Computed values

| Compound | Symmetry | System | Theory | Result |
|---|---|---|---|---|
| Pt5Ni2 | I4/mmm, no. 139 | - | PBEsol | a 2.738 Å; c-axis length 25.68 Å; D_calc 18.85 g/cm^3; average nearest-neighbor distance 2.598 Å; distance from platinum to the closest atom in its first coordination shell 2.580 Å; d_max from Pt to its first coordination shell 3.135 Å |
| Zr4S2Se5Te | P3m1 | -1.5% biaxial strain in the (0001) plane | r2SCAN+D3(BJ) | a 3.719 Å; c-axis length 24.90 Å; D_calc 5.299 g/cm^3; average nearest-neighbor distance 2.653 Å; distance from tellurium to the closest atom in its first coordination shell 2.893 Å; d_max from Te to its first coordination shell 2.893 Å |
| HfNbCS | P-6m2, no. 187 | - | r2SCAN | a 3.353 Å; c-axis length 11.70 Å; D_calc 9.196 g/cm^3; average nearest-neighbor distance 2.343 Å |
| C8H4N2Se2 | P21/c | at 1 GPa | HSE06+D3 | a 3.975 Å; lattice constant b 15.83 Å; c-axis length 7.113 Å; D_calc 2.494 g/cm^3; average nearest-neighbor distance 1.279 Å; distance from nitrogen to the closest atom in its first coordination shell 1.282 Å |